r²SCAN gives HfNb2Al2 (P4/mbm) a PDOS(E_F) of hafnium 5d orbitals per eV per atom of Hf of 0.61, a PDOS(E_F) of niobium 4d orbitals per eV per atom of Nb of 0.89 and a PDOS(E_F) of aluminum 3p orbitals per eV per atom of Al of 0.094.
r²SCAN gives Gd7Rh3 (P63mc) a PDOS(E_F) of gadolinium 5d orbitals per eV per atom of Gd of 0.79, a PDOS(E_F) of gadolinium 4f orbitals per eV per atom of Gd of 0.017 and a PDOS(E_F) of rhodium 4d orbitals per eV per atom of Rh of 0.27.